First-principles data

[HSE] MgZn₅S₅Se (space group Cm), point defect Sᵢ⁰, 36-atom cell, from the pure elements: formation energy = 2.17 eV
[r²SCAN+SOC] WMoRu6 (space group P-3m1), neutral Mo-on-W antisite, 48-atom cell, from the pure elements: formation energy = -0.01 eV
[r²SCAN+rVV10] CsRbK2Cl4 (space group P2/m), neutral Cs vacancy, 32-atom cell, from the pure elements (remark: doubtful: it includes the strain energy of another functional's geometry): formation energy = 5.86 eV
[SevenNet-0 (machine-learned potential)] TaWMo3N5 (space group P3m1), neutral Ta vacancy, 40-atom cell, from the pure elements: formation energy = 1.37 eV
[rMS-RPBEl] Pt₃TeSSe₄ (space group P3), point defect Te_Se⁰ (site 2 of 2), 27-atom cell, from the pure elements (remark: doubtful: it includes the strain energy of another functional's geometry): formation energy = -0.07 eV
[r²SCAN+D3(BJ)-ATM] Ti₃InO (space group Cmcm), point defect V_In⁰, 30-atom cell, from the pure elements: formation energy = 2.71 eV
[HSE] Cu₆InO₈Cl (space group Fm-3m), point defect Heᵢ⁰, 32-atom cell, from the pure elements (remark: doubtful: it includes the strain energy of another functional's geometry): formation energy = 1.05 eV
[GGA-PBEsol] RuRhAlSi (space group F-43m), point defect Al_Si⁰, 32-atom cell, from the pure elements: formation energy = -0.86 eV
[r²SCAN+D3(BJ)] HfTi₄MoN₆ (space group C2/m), point defect Oᵢ⁰, 36-atom cell, from the pure elements (remark: doubtful: it includes the strain energy of another functional's geometry): formation energy = 0.54 eV
[PET-OMAD-S (machine-learned potential)] ZrIrIn₅ (space group P4/mmm), point defect V_In⁰ (11-fold site), 28-atom cell, from the pure elements: formation energy = 0.99 eV
[r²SCAN+SOC] Y9Al3N2 (space group P-3m1), neutral Al-on-N antisite, 28-atom cell, from the pure elements (remark: doubtful: it includes the strain energy of another functional's geometry): formation energy = 7.59 eV
[r²SCAN] Y₂Pd₄ZnSi₃ (space group P-4m2), point defect Yᵢ⁰, 30-atom cell, from the pure elements: formation energy = 3.12 eV
[LDA] Zn₈SSe₄Te₃ (space group Pm), point defect V_Zn⁰ (site 6 of 8), 32-atom cell, from the pure elements (remark: doubtful): formation energy = 2.70 eV
[r²SCAN] LaPt (space group Cmcm), point defect La_Pt⁰, 24-atom cell, La-rich: formation energy = 1.24 eV
[GGA-PBEsol] Zr₂TaSe₆, point defect Ta_Zr⁰ in a sheet, 36-atom cell, from the pure elements: formation energy = 1.61 eV
[r²SCAN] Cu2MnSiS4 (space group I-42m), neutral Cu-on-Si antisite, 32-atom cell, from the pure elements: formation energy = 1.93 eV